Calculated properties

near-interface O vacancy with incorporated NH in model 2 of the a-SiO2/a-InGaZnO4 stack, at a depth of 1.3 Å in amorphous InGaZnO4 from interface 2 by DFT-r2SCAN (remark: one site in one model; the glass itself may hold the carrier; includes a wider rearrangement of the stack; its depth differs with its charge; the same calculation in HSE06 missed its lab check) → Et − Ev (+2/0), a-InGaZnO4 0.52 eV
AlN:Yb (33.3 cat%), layered hexagonal structure with the layers fixed flat, fully relaxed Al32Yb16N48 supercell, one special quasi-random structure by HSE06 on r2SCAN+rVV10 geometries (remark: not checked against measurements) → energy referenced to the wurtzite polymorph 181.7 meV per formula unit
CCO on the (111) surface of rhodium precovered with 7.9 oxygen atoms per nm², lateral cell area: 1.01 nm² by rev-vdW-DF2 (remark: the layer rearranges into a higher form than its reference, and a lower one may exist; the search may have missed a lower arrangement of the layer) → shortest adsorbate-to-substrate C–Rh bond distance 2.01 Å, carbon–carbon bond length in the adsorbate 1.34 Å, C-O bond length of the adsorbed species 1.16 Å
gaseous FeBr(CO), name: bromo(carbonyl)iron by PBE0-D3(BJ)//ωB97X-D3(BJ) (remark: not checked against measurements) → vertical IP 8.64 eV, IP_ad 8.19 eV, electron affinity at the fixed neutral geometry 1.17 eV, adiabatic electron affinity 1.38 eV, vertical detachment energy of the anion 1.53 eV
a single Ru adatom on one layer of pseudomorphic Ir on Ru(0001) by r2SCAN+rVV10 (remark: functionals disagree on its spin; the added element's arrangement is assumed) → nearest-neighbor Ir distance at the saddle point of the minimum-barrier hop 2.43 Å, saddle-point height over the outermost atom of the clean surface, lowest-energy hopping path 1.97 Å, net atomic charge from Bader analysis at the saddle of the easiest hop 0.35 e, abs(ms) of the adatom from Hirshfeld partitioning, saddle point of the lowest-barrier hop 2.48 Bohr magnetons
H-terminated Si(111) (one H per surface Si atom), reaction Si-H* + AlMe3 → Si-AlMe2* + CH4 (ligand exchange on a hydrogen-ended surface), lateral cell size 1.15 nm² by transition-state theory on HSE06-D3(BJ)//r2SCAN+rVV10 with a CCSD(T) cluster correction (remark: not checked against measurements) → log10 reaction rate (s⁻¹ per free site, from the gas, 1 Torr, 100 °C) -11.6, log10 reaction rate (s⁻¹ per free site, from the gas, 1 Torr, 200 °C) -9.1, log10 reaction rate (s⁻¹ per free site, from the gas, 1 Torr, 300 °C) -7.4, log10 reaction rate (s⁻¹ per free site, from the gas, 1 Torr, 400 °C) -6.3, lg(k/s⁻¹) for passage over the barrier from the adsorbed state at 100 °C -5.9, lg(k/s⁻¹) for passage over the barrier from the adsorbed state at 200 °C -2.2
rutile-structured TiO2, (110) film clamped to the lattice of RhO2, space group Cmm2, the ideal rutile cell's axes a ≤ b by r2SCAN+rVV10 (remark: not checked against measurements) → a-axis lattice constant 4.504 Å, lattice constant b 4.504 Å, c-axis lattice constant 3.085 Å, V/f.u. 31.29 Å³, maximum angular distortion of the unit cell from 90° 0.8 °
gas-phase reaction BH3 → BH2 + H by CCSD(T)//PBE0-D3(BJ) (remark: not checked against measurements) → molar enthalpy of reaction at 298 K 438.9 kJ/mol
C14 SrMg2, DFT-r2SCAN optimised crystal structure by DFT-HSE06 → ρ₀λ product along a (constant mean free path approximation) 19.6 ×10⁻¹⁶ Ω m², (ρ₀λ)_c, constant mean free path 21.7 ×10⁻¹⁶ Ω m², product of bulk resistivity and electron mean free path ρ0λ (constant λ, conductivity averaged over directions) 20.3 ×10⁻¹⁶ Ω m²
gaseous CuCl(OH), name: chloro(hydroxo)copper by B2GP-PLYP-D3(BJ)//ωB97X-D3(BJ) (remark: not checked against measurements; the double hybrid and the other functionals disagree) → electron affinity at the fixed neutral geometry 4.04 eV, adiabatic electron affinity 4.10 eV, vertical detachment energy of the anion 4.32 eV
Ta2Be17 in R-3m, DFT-r2SCAN optimised crystal structure by LAK → ⟨vF⟩ 6.52 ×10⁵ m/s
tetragonal (P42/nmc) ZrO2 with S on 3.12% of the anion sites, stress-free, Zr32O62S2 cell by r2SCAN+rVV10 (remark: the tetragonal cell is distorted, and is tetragonal only on average) → mean Born dynamical charge of Zr 5.39 e, mean Born dynamical charge of O -2.72 e, mean Born dynamical charge of S -1.85 e
InGaZnO4 in P2/m, substitutional P impurity at the O site, Ga and Zn ordered in rows, charge +2, spin 1/2, on the O site with 2 Ga and 2 Zn at a mean 2.03 Å, about C1 symmetry, nucleus: P with 1 O at 1.61 Å, 1 Zn at 2.30 Å and 2 Ga at 2.32 Å, part of the defect and with the most spin by DFT-HSE06 (remark: this charge is never the stable one; the isotropic part lacks core polarization) → ³¹P A-tensor principal component of least magnitude -93.3 MHz, intermediate-magnitude principal value of the ³¹P hyperfine tensor -106 MHz, ³¹P HFC Azz (principal value of largest magnitude) 528 MHz
ClF3 on am-Al2O3 with a surface OH concentration of 7.2×10¹⁴ cm⁻², not dissociated, surface concentration 0.90E14 cm-2 by ωB97M-V//r2SCAN+rVV10 (remark: not checked against measurements; one small patch, and a learned potential made the glass; the surface is metastable, as it has a lower form; at best metastable, as a reacted form is lower in r2SCAN+rVV10) → electronic adsorption energy ΔE_ads, exothermic negative -0.90 eV
OH-terminated SiO2(101) (α-cristobalite, single silanols, 4.9 OH nm⁻²), etch step (*O)3Si(OH) + H3PO4(g) → (*O)2Si(OH)(OPO(OH)2) + *OH (H3PO4 breaking the Si-O back bond), 1.63 nm² slab model by RPBE//r2SCAN+rVV10 (remark: r2SCAN+rVV10 missed its lab check on barriers) → activation energy Ea with respect to the adsorbed reactant state 1.73 eV, ETS (relative to separated reactants) 1.10 eV, energy barrier for the reverse reaction -0.04 eV, overall energy barrier (largest rise from any state to a later one) 1.77 eV
free-standing (100) film of 4 cation layers cut from body-centred tetragonal (P42/mnm) AlN, 5.3 x 5.3 x 3.1 Å reference cell for hkl, uncovered surfaces by one-shot HSE06 on r2SCAN+rVV10 orbitals and geometries (remark: not checked against measurements; the k-mesh can miss a band edge) → electron affinity measured from the bulk EC to the mean of the two surface vacuum levels 1.53 eV
gaseous SFBr, name: bromofluorosulfur by ωB97M-V//ωB97X-D3(BJ) → cation relaxation energy (E_relaxed − E_neutral geometry) -0.18 eV, ΔE_relax (anion, neutral geometry → anion geometry) -1.61 eV
conversion of adsorbed AlH3Cl and adsorbed TaCl4 into adsorbed TaHCl4 and adsorbed AlH2Cl on Al-terminated Al3Ta(110) by r2SCAN+rVV10//rev-vdW-DF2 (remark: the same calculation in rev-vdW-DF2 missed its lab check; the program warned about an electronic state; a lower path, on which other bonds change too, may exist) → barrier height from the separately adsorbed reactants 1.04 eV
HfZrO4 in Pc, vacant Hf site, polar orthorhombic phase, Hf and Zr in alternate (001) planes, charge -3, spin 1/2, about C1 symmetry, nucleus: Zr with 7 O at 2.00 to 2.31 Å, 2.14 Å from the atom with the most spin by DD-PBE0 on HSE06 geometries (remark: this charge is never the stable one; the isotropic part lacks core polarization) → axial hyperfine parameter b of ⁹¹Zr (defined by A∥ = a + 2b) -0.92 MHz
gas-phase dissociation Si(NH2)(OMe)2⁺ → Si(OMe)2 + NH2⁺ by ωB97M-V//ωB97X-D3(BJ) (remark: not checked against measurements) → energy change on dissociation at 0 K 7.71 eV
O interstitial in amorphous In-Zn-O (In:Zn = 2:1), at a site where it rests at charge 0 as a peroxide ion, with O bonded to In at 2.21 Å, In at 2.27 Å, In at 2.27 Å, and O bonded to In at 2.09 Å, In at 2.36 Å, In at 2.64 Å, Fermi level at the conduction band minimum, against ½O2 by DFT-r2SCAN (remark: a learned potential made the glass; not checked against measurements, and a related check on crystals missed; one site in one model) → defect formation energy, q = 0 0.81 eV, defect formation energy, q = -2 -0.51 eV
HF-induced splitting of Ge(OH)3-SnH3 (GeSn model cluster) at its Ge–Sn bond under aqueous conditions, 3 added explicit waters, c(etchant) = 1 mol/L, along the associative path by ωB97M-V/C-PCM//B3LYP-D4 (remark: this method missed its lab check; the vibrations don't confirm a saddle) → G_rel(TS2) at 25 °C (Ge–Sn bond rupture, isolated reactants = 0) 126.5 kJ/mol
P21/c monoclinic phase of ZrO2 with Ga dopants at 6.25% of cation sites and charge-neutralizing O vacancies at 1.56% of sites, in-plane lattice fixed to the polar phase's (111) plane at +1% biaxial strain, most stable orientation of this phase, one Zr30Ga2O63 special quasirandom structure by r2SCAN+rVV10 (remark: not checked against measurements) → average clamped static dielectric constant 22.1, static relative permittivity perpendicular to the film plane, strain held fixed, long axis inclined about 55° and twofold axis about 55° to the normal, the normal within the obtuse monoclinic angle 23.1, tr(ε∞)/3 5.00, lowest eigenvalue of the clamped static dielectric tensor 20.8, intermediate principal static dielectric constant at constant strain 21.5, maximum principal value of the clamped static dielectric tensor (constant strain) 24.0
gaseous ScCl2(OMe)⁻, doublet, anion of: dichloro(methoxo)scandium by ωB97X-D3(BJ) → Hirshfeld atomic charge of Sc 0.22 e, Hirshfeld partial charge on each chlorine atom -0.42 e, methoxy group Hirshfeld charge q(OMe) -0.39 e, Hirshfeld spin on Sc 0.94, Hirshfeld spin population per Cl atom 0.02, Hirshfeld spin population on the methoxy ligand 0.03